formula & symmetry & case & theory & remark & theoretical band gap [eV] & observed \\
\hline
La2AgAuIn2Ga4 & C2 & (001) biaxial strain, ε = -0.8% & HSEsol+SOC & - & 0.00 & - \\
Na2CdGeSe3S & Cm & - & DFT-HSE06 & - & 2.43 & - \\
AgCuAl2S4 & I-42m & - & HISS & - & 3.26 & - \\
ordered Rb0.8K0.2H & R-3m & (0001) biaxial strain, ε = -3% & DFT (LDA) & - & 2.35 & - \\
ceria (CeO2) & Fm-3m & (111) plane strained biaxially by +1.5%, remaining dimensions unchanged & PBEsol+D3(BJ) & - & 1.91 & unstrained CeO2 (Fm-3m): band gap = 3.2 eV (approximate value) \\
Ti6P & P-31m & - & MS0 & - & 0.00 & - \\
D03-ordered triiron aluminide & - & - & PBEsol+SOC & - & 0.00 & band gap = 0 eV (metallic, no gap) \\
VCr3Se5S & P1 & - & DFT-HSE06 & - & 0.49 & - \\
TiNbCN & P-3m1 & - & DFT-HSE06 & - & 0.00 & - \\
Y2ZnIn3 & Cm & - & DFT-HSE06 & - & 0.00 & - \\
Hf2SiPTe2 & P-4m2 & - & HSE06+D3(BJ) & - & 0.00 & - \\
Sr3As2 & P-3m1 & - & DFT-r2SCAN & doubtful: it relaxed to a cell whose proportions differ from the given one's by over 8% & 1.45 & - \\
SrPbTe2 & R-3m & lattice fixed to that of SrCaTe2 & DFT-HSE06 & - & 2.12 & - \\
MgTiPd2 & Fm-3m & - & DFT-PBEsol & - & 0.00 & - \\
Ba2ZnO2Br2 & C2/m & - & DFT-r2SCAN & - & 4.34 & - \\
TiRuCu4 & F-43m & - & r2SCAN+rVV10 & - & 0.00 & - \\
Ta2VMo3 & P4/mmm & - & DFT (LDA) & - & 0.00 & - \\
ZrAu4Zn3 & P4/mmm & - & DFT-PBEsol & - & 0.00 & - \\
Rb2CdZnF6 & Fm-3m & - & DFT-r2SCAN & - & 4.08 & - \\
La3YBi4 & Cmmm & applied [100]–[001] shear of +6.75% & BEEF-vdW & - & 0.00 & - \\
IrNiCuAl3 & P4mm & - & WC & - & 0.00 & - \\
Sc2NiZn & Cmmm & - & PBEsol+DMFT & - & 0.00 & - \\
ordered Mg0.5Zn0.5Te & I-42d & (110) biaxial strain, ε = -0.5% & HSEsol+SOC & - & 2.44 & - \\
TiMo & I4/mmm & lattice fixed to that of TiNb & SG4 & - & 0.00 & - \\
MgZnSe2 & R-3m & -2.4% biaxial strain in the (10-10) plane & DFT-r2SCAN & - & 0.76 & - \\
Cu2InGaSeTe3 & P1 & at p = 6 GPa & rev-vdW-DF2 & doubtful: the gap is so narrow that the bands may be crossed or inverted & 0.14 & - \\
In4NAs3 & P3m1 & at p = 4.5 GPa & HISS & - & 0.00 & - \\
ScLiGa2 & R-3m & - & DFT-HSE06 & - & 0.00 & - \\
W3Fe5 & P4/mmm & at 4.5 GPa & DFT-PBEsol & - & 0.00 & - \\
In2AlP3 & P3m1 & - & DFT-HSE06 & - & 2.05 & - \\
TaNb3Mo4 & Pmmm & -0.8% uniaxial strain along [010] & HISS & - & 0.00 & - \\
Ba3Sr3P3ICl2 & Cm & - & DFT (LDA) & - & 1.33 & - \\